{"compound": "orthorhombic CoRh", "space_group": "Pnma, no. 62", "method": "PBEsol", "min. optical phonon freq. at Γ (imag. as negative) [cm^-1]": 126.2}